With HSE06, we obtain for As on Si's site next to Se on Si's site in diamond cubic Si (Fd-3m) (charge 0, spin 1/2, about C3v symmetry, nucleus: Se with 3 Si at 2.41 Å, part of the defect, 2.41 Å from the atom with the most spin) (remark: probably depends on the cell's size; the isotropic part lacks core polarization; in a test radical the isotropic part was over 25% off the all-electron value) an isotropic ⁷⁷Se hyperfine coupling constant of 985 MHz and a ⁷⁷Se dipolar hyperfine constant T (A∥ = A_iso + 2T) of 14.1 MHz.